Simulation summary

As measured, KO3I (P1) has an optical gap of 4.02 eV (single crystal, 298 K, optical absorption edge). SCAN gives monoclinic KO3I (No. 11) a computed band gap of 3.3 eV.
r2SCAN+SOC gives the (110) surface of CuAuSn (F-43m) (8.6 Å film) (remark: doubtful) a work function of 4.6 eV.
r2SCAN+rVV10 predicts that a nanosheet of rhombohedral MnS2 (No. 166) (1L) has a net moment of 1.0 μB/atom.
PET-MAD-S 1.6 (machine-learned potential) predicts that hexagonal Zr5AgSn3 (No. 193) has an energy of formation of -0.6 eV/atom.
MS1 gives monoclinic Mg2ZnHgSe4 (No. 8) (remark: doubtful: the cell isn't fully relaxed) a hole mass (harmonic mean over directions) of 0.387 m_e and an energy of mixing from MgHgSe2 and MgZnSe2 in the Cm structure of 5.520 meV/atom.
HSEsol gives orthorhombic Fe5Co6Al (No. 71) a computed band gap of 0.0 eV.
PBEsol gives orthorhombic VCrFe10Pd4 (No. 65) (remark: doubtful) a mean distance from V to its 12 nearest neighbours of 2.518 Å.
r²SCAN gives tetragonal SrTiIr (No. 129) a lattice constant a of 4.272 Å and a lattice constant c of 8.465 Å.
HSE06 gives trigonal Y3RuAl3Sn2 (No. 157) a density of states within about 0.4 eV of the Fermi level of 0.220 states/eV per atom.
r²SCAN gives the (1 1 0) surface of tetragonal RhCo2Al3 (No. 123) (slab thickness = 4.1 Å) (remark: doubtful) a surface energy of 2.2 J/m2.
PBEsol predicts that Cr substituting for Al in gamma-TiAl (P4/mmm) (1 in 16) has a density of states within about 0.4 eV of the Fermi level of 0.883 states/eV per atom.
r2SCAN+SOC gives the (1 0 0) surface of monoclinic IrAsTe (No. 14) (slab thickness = 12.4 Å) (remark: doubtful: it includes the strain energy of another functional's geometry) a surface energy of 0.7 J/m2.